Calculated properties

formula	symmetry	method	remark	result
Ca3SnS4	Pm-3m, cubic	r2SCAN+rVV10	or more	energy separation between the highest and second-highest valence bands at the VBM k-point 3.00 eV; closest approach in energy of the top valence band to the next lower band around the VBM 3.00 eV
FeOCl-type ZrNI	-	DFT-r2SCAN	-	energy separation between the highest and second-highest valence bands at the VBM k-point 0.24 eV; minimum energy separation to the next conduction band for states near the CBM 1.68 eV; closest approach in energy of the top valence band to the next lower band around the VBM 0.16 eV; absolute CBM offset between spin channels 0.00 eV; splitting between the spin-up and spin-down valence band maxima 0.00 eV; mean intralayer effective mass of holes with the r²SCAN functional 0.34 m₀
Tl3IBr2	Cmcm, orthorhombic	r2SCAN+rVV10	-	energy separation between the highest and second-highest valence bands at the VBM k-point 0.10 eV; minimum energy separation to the next conduction band for states near the CBM 0.20 eV; closest approach in energy of the top valence band to the next lower band around the VBM 0.00 eV; mean in-plane effective mass of holes m_h* 0.35 m₀
Mg3Ga4Se6S3	P-3m1	r2SCAN+rVV10	-	energy separation between the highest and second-highest valence bands at the VBM k-point 0.00 eV; minimum energy separation to the next conduction band for states near the CBM 0.14 eV; closest approach in energy of the top valence band to the next lower band around the VBM 0.00 eV; average in-plane electron effective mass 0.14 m₀
CdNiBr4	R-3m, rhombohedral	r2SCAN+rVV10	-	energy separation between the highest and second-highest valence bands at the VBM k-point 0.00 eV; minimum energy separation to the next conduction band for states near the CBM 0.11 eV; closest approach in energy of the top valence band to the next lower band around the VBM 0.00 eV
YSc2Se3Cl3	P2/c, monoclinic	r2SCAN+rVV10	-	energy separation between the highest and second-highest valence bands at the VBM k-point 0.42 eV; minimum energy separation to the next conduction band for states near the CBM 0.00 eV; closest approach in energy of the top valence band to the next lower band around the VBM 0.33 eV; absolute CBM offset between spin channels 0.00 eV; splitting between the spin-up and spin-down valence band maxima 0.00 eV; mean in-plane effective mass of holes m_h* 0.43 m₀
CaAc2O3Te	C2/m, monoclinic	DFT-r2SCAN	-	energy separation between the highest and second-highest valence bands at the VBM k-point 0.10 eV; minimum energy separation to the next conduction band for states near the CBM 0.23 eV; closest approach in energy of the top valence band to the next lower band around the VBM 0.08 eV; absolute CBM offset between spin channels 0.00 eV; splitting between the spin-up and spin-down valence band maxima 0.00 eV
Ac2GeI2	R-3m, rhombohedral	r2SCAN+rVV10	-	energy separation between the highest and second-highest valence bands at the VBM k-point 0.20 eV; minimum energy separation to the next conduction band for states near the CBM 1.89 eV; closest approach in energy of the top valence band to the next lower band around the VBM 0.00 eV; absolute CBM offset between spin channels 0.00 eV; splitting between the spin-up and spin-down valence band maxima 0.00 eV; average in-plane electron effective mass 0.32 m₀